We ran GGA-PBEsol on vacancy-compensated Sc-doped Pca2₁ HfO2, Sc on 6.25% of cation sites and vacancies on 1.56% of O sites ((111) film, εxx = εyy = +2%, single SQS cell (Hf30Sc2O63)) (remark: not checked against measurements) and found that its ⟨ε^S⟩, static relative permittivity is 25.2, its static dielectric constant normal to the film at fixed strain is 23.2, its ε∞ (mean) is 5.08, its clamped static relative permittivity along a (long axis) is 21.2, its κ along b (static, fixed strain) is 27.0 and its ε33^S (static, polar axis c) is 27.3.
We ran r²SCAN on Si at the Σ19 (116)[1-10] STGB in bcc Mo (site of lowest segregation energy, one solute atom per 0.61 nm²) and found that its distance from the Si solute to the nearest Mo atom is 2.52 Å, its Bader partial charge of the Si impurity atom is -0.68 e and its site volume of the Si solute from Voronoi tessellation is 13.9 Å3.
We ran rev-vdW-DF2 on W in place of one Si atom 4.4 Å below the Co/Si-terminated CoSi(100) surface (remark: this method missed its lab check on pure metals; the clean slab may be magnetic) and found that its reaction energy ΔE for host + W(s) → W-substituted host + Si(s) is 2.09 eV.
We ran DD-RSH-CAM on the point defect Al_Sc in C-type scandium oxide (site 8a, first coordination shell 6 × O, average site–O distance 2.12 Å) (remark: the carriers may be the host's own; a charge may not be stable; a further charge may be stable) and found that its highest stable charge state is 2 e.